{"compound": "tetragonal MgTaCo4Ga2", "space_group": "P4/mmm, tetragonal", "system": "uniaxially strained by +2.25% along [110]", "method": "OFR2", "magnetic moment per atom [μ_B/atom]": 0.17}
{"compound": "Ni5Al3", "space_group": "P3m1", "system": "spins ferromagnetic", "method": "HSE06 hybrid DFT", "magnetic moment per atom [μ_B/atom]": 0.26}
{"compound": "hexagonal LuNi5", "space_group": "P6/mmm, hexagonal", "method": "SCAN", "magnetic moment per atom [μ_B/atom]": 0.33}
{"compound": "hexagonal PuIr3B2", "space_group": "P6/mmm, hexagonal", "system": "(0001) biaxial strain, ε = +2.4%", "method": "r2SCAN+SOC", "magnetic moment per atom [μ_B/atom]": 0.85}
{"compound": "cubic Fe7Ge", "space_group": "Fm-3m, cubic", "system": "in the Ni7Ge lattice", "method": "DFT (PBEsol)", "magnetic moment per atom [μ_B/atom]": 1.68}
{"compound": "Li2MnCl4", "space_group": "I-42m", "system": "spins 120° spiral", "method": "DFT (PBEsol)", "magnetic moment per atom [μ_B/atom]": 0.00}
{"compound": "triclinic FeCo3Pd", "space_group": "P-1, triclinic", "method": "DFT (PBEsol)", "magnetic moment per atom [μ_B/atom]": 1.58}
{"compound": "trigonal PdNi2", "space_group": "P-3m1, trigonal", "system": "(0001) biaxial strain, ε = +1.5%", "method": "rSCAN", "remark": "doubtful: the run may have ended in a false, metastable or unconverged electronic or spin state", "magnetic moment per atom [μ_B/atom]": 0.00}
{"compound": "tetragonal FePt3Cd2", "space_group": "P4/mmm, tetragonal", "method": "DFT (PBEsol)", "magnetic moment per atom [μ_B/atom]": 0.59}
{"compound": "cubic Ba2UMnS6", "space_group": "Fm-3m, cubic", "system": "uniaxially strained by +1.5% along [110]", "method": "TASK", "magnetic moment per atom [μ_B/atom]": 0.50}
{"compound": "BaCrF6", "space_group": "Fm-3m", "method": "r2SCAN meta-GGA", "magnetic moment per atom [μ_B/atom]": 0.25}
{"compound": "C14H24CoN2O15As4", "space_group": "C2/c", "system": "on the lattice of C14H24CoN2O15P4", "method": "LDA+U", "magnetic moment per atom [μ_B/atom]": 0.05}
{"compound": "orthorhombic FeCo10Ni", "space_group": "Pmm2, orthorhombic", "system": "at 20 GPa", "method": "DFT-LDA", "magnetic moment per atom [μ_B/atom]": 1.17}
{"compound": "TiNiSi-type MnCoGe", "system": "+2.25% shear, axes [100] and [001]", "method": "r2SCAN meta-GGA", "magnetic moment per atom [μ_B/atom]": 1.32, "experiment": "unstrained MnCoGe (TiNiSi type, Pnma): saturation moment per atom 1.29 μB"}
{"compound": "rhombohedral Zr2OsCo", "space_group": "R-3m, rhombohedral", "system": "+3% (110) biaxial strain, out-of-plane dimension fixed", "method": "HISS", "remark": "not the ground state", "magnetic moment per atom [μ_B/atom]": 0.00}
{"compound": "orthorhombic Fe2PdAl2B2", "space_group": "Cmmm, orthorhombic", "method": "DFT (PBEsol)", "magnetic moment per atom [μ_B/atom]": 0.28}
{"compound": "orthorhombic Mn13Fe3", "space_group": "Amm2, orthorhombic", "system": "(100) biaxial strain, ε = +1.2%", "method": "r2SCAN meta-GGA", "remark": "doubtful: it relaxed to a cell whose proportions differ from the given one's by over 8%", "magnetic moment per atom [μ_B/atom]": 3.59}
{"compound": "α-oxygen (O)", "system": "at 1.5 GPa", "method": "HSE06+D3", "magnetic moment per atom [μ_B/atom]": 1.00}
{"compound": "trigonal TiMoTaO6", "space_group": "P-31c, trigonal", "system": "uniaxial ε_[11-20] = +3%, ε_⊥ = 0", "method": "DFT (PBEsol)", "magnetic moment per atom [μ_B/atom]": 0.33}
{"compound": "tetragonal MnFe5Pt2", "space_group": "I4/mmm, tetragonal", "method": "LAK", "magnetic moment per atom [μ_B/atom]": 2.41}
{"compound": "Cu6Fe2SnS8", "space_group": "P-4m2", "system": "+1.5% biaxial strain in the (001) plane", "method": "HSE06 hybrid DFT", "remark": "not the ground state; doubtful: the run may have ended in a false, metastable or unconverged electronic or spin state", "magnetic moment per atom [μ_B/atom]": 0.44}
{"compound": "ε-cobalt metal", "space_group": "P4_132, cubic", "system": "(001) biaxial strain, ε = -3.6%", "method": "DFT (PBEsol)", "magnetic moment per atom [μ_B/atom]": 1.59, "experiment": "unstrained Co (P63/mmc): saturation moment per atom 1.715 μB (extrapolated to 0 K)"}
{"compound": "CsInVCl6", "space_group": "P312", "system": "spins up-up-down-down", "method": "LDA+U", "magnetic moment per atom [μ_B/atom]": 0.00}
{"compound": "rhombohedral TlAgMnSnCl6", "space_group": "R3, rhombohedral", "system": "in the TlAgMnSnBr6 lattice", "method": "r2SCAN meta-GGA", "magnetic moment per atom [μ_B/atom]": 0.50}